Computed values

Calculations on atomic H adsorbed on Al/Co-terminated CoAl(110) precovered with 6.6 Al(CH3) per nm² (0.91 nm² cell) with rev-vdW-DF2 yield a shortest bond from adsorbate H to surface Co of 1.70 Å.